- EtOH adsorbed on bare WC(0001), ending in W, coverage 1.14 per nm², intact: r²SCAN+rVV10 adsorbate charge state from Bader charge analysis (net charge, electron gain negative) -0.01 e, ΔΦ$_{ads}$ -1.14 eV
- NO adsorbed on Ru(0001) precovered with 5.9 CH3 per nm², 1.02 nm² cell: rev-vdW-DF2 sum of net atomic Bader charges over the adsorbate -0.77 e, work-function difference between the surface with and without the adsorbate 0.49 eV, highest harmonic wavenumber of the adsorbate 1327 1/cm
- O(ads) on Mo(110) precovered with acac (C5H7O2) at 1.7 ligands/nm², 1.75 nm² cell, acac: acetylacetonate: rev-vdW-DF2 (remark: the search may have missed a lower arrangement of the layer) sum of net atomic Bader charges over the adsorbate -1.10 e, work-function difference between the surface with and without the adsorbate -0.07 eV, highest harmonic wavenumber of the adsorbate 483 1/cm
- CF$_{3}$C(O)CHC(CF)O adsorbed on θ-CuAl$_{2}$(101) (Al/Cu-terminated): rev-vdW-DF2 sum of net atomic Bader charges over the adsorbate -2.51 e, adsorption-induced work function change at a coverage of one adsorbate per 1.88 nm² 0.30 eV, highest harmonic wavenumber of the adsorbate 3138 1/cm
- CoCp2 adsorbed on bare Cu(100), coverage 0.99 per nm², intact: r²SCAN+rVV10 adsorbate charge state from Bader charge analysis (net charge, electron gain negative) 0.15 e, ΔΦ$_{ads}$ -1.49 eV, modulus of the adsorbate's Hirshfeld-projected spin magnetic moment 0.69 Bohr magnetons
- SiH$_{3}$N(CH$_{3}$)$_{2}$* on acac-precovered Si-terminated CoSi$_{2}$(111) (3.4 acac per nm²), 1.49 nm² cell, acac: acetylacetonate: rev-vdW-DF2 (remark: the surface itself rearranges; the layer rearranges into a lower form than its reference; an adsorbed state may be short-lived; it may split as it lands; the layer has a lower arrangement that the search missed) sum of net atomic Bader charges over the adsorbate 0.01 e, work-function difference between the surface with and without the adsorbate -0.03 eV, highest harmonic wavenumber of the adsorbate 3003 1/cm
- SiCl adsorbed on Si-terminated TaSi2(10-12) precovered with 11.8 Si per nm², 1.53 nm² cell: rev-vdW-DF2 (remark: the surface itself rearranges; the layer rearranges into a higher form than its reference, and a lower one may exist) sum of net atomic Bader charges over the adsorbate -0.05 e, work-function difference between the surface with and without the adsorbate -0.03 eV, highest harmonic wavenumber of the adsorbate 513 1/cm
- AlH(CH$_{3}$)$_{2}$ adsorbed on the Cl-precovered (6.6 nm⁻²), Al/Co-terminated CoAl(110) surface, 0.91 nm² cell: rev-vdW-DF2 sum of net atomic Bader charges over the adsorbate 0.27 e, work-function difference between the surface with and without the adsorbate -0.05 eV, highest harmonic wavenumber of the adsorbate 3029 1/cm
- Zr(NEtMe)4 adsorbed on bare C54-TiSi2(001), coverage 0.64 per nm², intact: r²SCAN+rVV10 (remark: the thin slab distorts; the surface is metastable, as it has a lower form) adsorbate charge state from Bader charge analysis (net charge, electron gain negative) -0.30 e, ΔΦ$_{ads}$ -0.85 eV
- PCH$_{3}$ on η2-CuAl(001) with mixed Al/Cu termination (cell axes ordered b < c < a): rev-vdW-DF2 sum of net atomic Bader charges over the adsorbate -1.18 e, adsorption-induced work function change at a coverage of one adsorbate per 1.23 nm² -0.25 eV, highest harmonic wavenumber of the adsorbate 3039 1/cm
- acetylacetone (enol) adsorbed on fluorinated wurtzite ZnO(0001), with 5.6 bridging F per nm², coverage 0.92 per nm², intact: r²SCAN+rVV10 (remark: the slab has an unscreened polarization field; a bond of the surface opens) adsorbate charge state from Bader charge analysis (net charge, electron gain negative) 0.06 e, change in vacuum level on adsorption -1.12 eV
- Si2H6 adsorbed on Si-terminated IrSi(011) (axes b < a < c) precovered with 8.9 Cl per nm², 1.57 nm² cell: rev-vdW-DF2 sum of net atomic Bader charges over the adsorbate 0.02 e, work-function difference between the surface with and without the adsorbate 0.01 eV, highest harmonic wavenumber of the adsorbate 2163 1/cm